Simulation summary

PBEsol run on tetragonal ordered ZrGe0.5Si0.5S in P-4m2, No. 115, (001)-plane biaxial strain: -0.8% (remark: without LO-TO splitting) finished: top optical phonon = 336 cm⁻¹
PBE run on orthorhombic Mn2Rh3Ga2As in Pbam, No. 55 finished: net moment = 0.78 μB per atom
PBEsol run on Al4P3As in Cm (remark: without LO-TO splitting) finished: top optical phonon = 430 cm⁻¹
PBE+U run on CaV2Al2O7 in C2/c finished: lattice constant a = 13.84 Å, lattice constant b = 9.491 Å, lattice constant c = 5.456 Å, β of the conventional cell = 110.7 °
PBE+D3(BJ) run on trigonal ordered Bi2Se0.75Te0.25 in P3m1, No. 156 finished: volume = 31.0 Å³ per atom
MACE-MPA-0 (machine-learned potential) run on monoclinic Ta3SbO10 in Pm, No. 6 (remark: doubtful; without LO-TO splitting) finished: top optical phonon = 901 cm⁻¹
PET-OMat-S (machine-learned potential) run on rhombohedral MnPdTi2O6 in R3, No. 146 finished: volume = 11.4 Å³ per atom
LDA run on rhombohedral CrZrCN in R3m, No. 160, (0001)-plane biaxial strain: -1% (remark: not the ground state) finished: net moment = 0.48 μB per atom